Simulation summary

sodium tin bromide (Cmc2_1, orthorhombic), under biaxial strain of +1.5% in the (010) plane, other dimensions fixed by GLLB-SC -> calculated electronic band gap 3.79 eV
MgCd3TeS3 (Cm, monoclinic) by HSEsol -> incompressibility 57 GPa
NbCdCl4 (C2/m, monoclinic) by rVV10 -> formation energy -1.18 eV atom⁻¹
lithium indium oxide (I-42d, tetragonal) by LDA (remark: doubtful: it includes the strain energy of another functional's geometry) -> formation energy -1.95 eV atom⁻¹